First-principles data

[RPBE] Mn solute atom at the Σ9 (221) symmetric tilt grain boundary about the [1-10] axis in body-centred cubic Mo, one solute per 0.89 nm² of boundary area (remark: only its sign in r2SCAN was checked against measurements): Rice-Wang change in work of separation per solute atom, solute at its most stable site on either fracture surface (negative if embrittling) = 0.27 eV
[r2SCAN on r2SCAN+rVV10 geometries] β-Si3N4(0001) with 6.0 NH2 and 6.0 NH per nm², Hf atom (in a molecule with no bond to the surface; bonded to 2 Cl and 10 C) of intact adsorbed HfCp2Cl2, coverage 0.67 per nm²: ground-state QTAIM charge of Hf = 2.19 e, final-state partial charge on Hf from Bader analysis, including the charge of the core hole = 2.08 e, change in adsorbate Bader electron population from the ground state to the core-hole state (overestimates electron transfer) = 0.06
[HSE06 ΔSCF on r2SCAN+rVV10 geometries] hydroxylated α-cristobalite SiO2(101) (single silanols, 4.9 OH/nm²), C atom (in a molecule with no bond to the surface; bonded to 3 C and Ir) of intact adsorbed (1,3-cyclohexadiene)(methylcyclopentadienyl)iridium, adsorbed at an areal density of 0.61/nm² (remark: its lab check passed, but had no case like this): C 1s BE (vs. E_vac of the adsorbate-free surface, one-point calibration to experiment) = 290.44 eV
[LAK on r2SCAN geometries] a-In-Zn-O (cation ratio In:Zn = 1:5), O atom (bonded to 1 In and 3 Zn; 3.19 Å from the defect) at an O vacancy (charge 0; the missing O was bonded to 1 In and 3 Zn; nearest metals Zn at 1.5 Å, Zn at 2.0 Å, Zn at 2.4 Å, In at 2.5 Å and Zn at 3.1 Å) (remark: such values missed their lab check; a learned potential made the glass): nuclear quadrupole coupling constant C_Q of ¹⁷O = 1.47 MHz
[r2SCAN meta-GGA] In2O3 (amorphous), O atom (neighbours In at 2.05 Å (which has 4 O), In at 2.09 Å (5 O), In at 2.10 Å (6 O); 2.91 Å from the defect) at an O vacancy (charge 0; the missing O was bonded to 4 In; nearest metals In at 1.9 Å, In at 2.1 Å, In at 2.3 Å, In at 2.8 Å and In at 3.9 Å) (remark: such values missed their lab check; a learned potential made the glass; the structure isn't a minimum in HSE06; it may ionize in a larger cell; the sign means little, as η is near 1): nuclear quadrupole coupling constant C_Q of ¹⁷O = -4.45 MHz, η (EFG) = 0.96
[r2SCAN+rVV10 on rev-vdW-DF2 geometries] bare (111)-oriented nickel surface, ordered monolayer of the phosphonic acid C18H39O3P (R-PO(OH)2 → RPO3* + H2, R = octadecyl), coverage 4.81 molecules nm⁻², 1 per surface cell (remark: not checked against measurements; uncertain by about 0.2 μB): m_spin(coated FM slab) − m_spin(uncoated FM slab) = 0.1 μB per molecule
[r2SCAN+rVV10//rev-vdW-DF2] Cp-covered Ni2Al3(10-11) surface terminated by Al, periodic surface cell of 1.93 square nanometres (remark: not checked against measurements; at best metastable in rev-vdW-DF2; a forced packing, past saturation): adsorbate formation energy averaged over the layer, 6.2 nm⁻², with chemical potentials set by CH4(g) and H2(g) = 6.99 eV
[r2SCAN with a full core hole] amorphous phase of In-Ga-Zn-O with 3:2:1 cation stoichiometry, mean spectrum of 64 random O atoms, defects: none, broadening: 1 eV, energy calibration: ZnO peak (expt.) (remark: such values missed their lab check; a learned potential made the glass): O K-edge absorption threshold (taken at a cross-section of 0.25 Mb) = 531.84 eV, centroid energy of the O K-edge absorption spectrum between 528 and 548 eV = 538.50 eV, energy position E_max of the only O K-edge XAS maximum = 534.0 eV